DFT results

Compound  Space group  Case  Theory  E_vac − E_CBM [eV]
monoclinic Hf2VSnS8  P2/m  freestanding sheet, 1 layer  r²SCAN  6.23